At the HSE06 level, LaNiSb (lanthanum nickel antimonide) (space group P63/mmc, no. 194) shows an E_f of -1.06 eV/atom.
According to PET-MAD-S 1.6 (machine-learned potential), Y2CS (space group P63/mmc) (remark: without LO-TO splitting) has an ω_max(Γ) of 544 cm^-1.
At the WC level, Ca3AuN (space group Pm-3m) shows a N(E) within ~0.2 eV of E_F of 0.522 states/eV per atom.
At the SevenNet-l3i5 (machine-learned potential) level, ScPd5As (space group P4/mmm) shows a bulk elastic modulus of 142 GPa.